Q: What does GGA-PBEsol give for Ti2ZrHfO8 in C222, no. 21?
A: The longest distance from Ti to its first shell of neighbours is 1.976 Å.

Q: What does GGA-PBEsol give for Li4Cl3Br in C2/m, no. 12 (under biaxial strain of -2.4% in the (010) plane)?
A: The lattice constant a is 11.79 Å, the lattice constant b is 3.700 Å, the lattice constant c is 6.169 Å, the density is 2.683 g/cm³, the mean distance to the nearest neighbour is 2.484 Å and the shortest distance from Li to its first shell of neighbours is 2.442 Å.

Task: estimate the r²SCAN result for Nb5TaTiN7 in I4mm, no. 107 (+1.2% [001]/[100] shear strain).
Answer: density of states within about 0.4 eV of the Fermi level 0.429 states/eV per atom

Q: What does DFT-LDA give for Ta2SbVO10 in Pm, no. 6 (external pressure of 20 GPa)?
A: The volume is 10.5 Å³ per atom.